Simulation summary

Se_O in α-quartz SiO2 (charge -1, spin 1/2, about C1 symmetry, nucleus: O with 2 Si at 1.59 to 1.67 Å, 1.67 Å from the atom with the most spin) was studied in DD-PBE0 on HSE06 geometries (remark: this charge is never the stable one), where its isotropic ¹⁷O hyperfine coupling a equals -17.0 MHz, its axial ¹⁷O hyperfine coupling b (A∥ = a + 2b) equals -2.52 MHz, its quadrupole coupling eQVzz/h of ¹⁷O equals -5.28 MHz and its net spin on the atom (in its Voronoi cell) equals 0.017 electrons. Within DD-PBE0 on HSE06 geometries, interstitial Ni in monoclinic HfO2 (space group P21/c) (charge +3, spin 1/2, about C1 symmetry, nucleus: O with 4 Hf at 2.15 to 2.27 Å, 2.62 Å from the atom with the most spin) is found to have an isotropic ¹⁷O hyperfine coupling a of -15.6 MHz, an axial ¹⁷O hyperfine coupling b (A∥ = a + 2b) of -9.35 MHz, a quadrupole coupling eQVzz/h of ¹⁷O of -1.93 MHz and a net spin on the atom (in its Voronoi cell) of 0.052 electrons.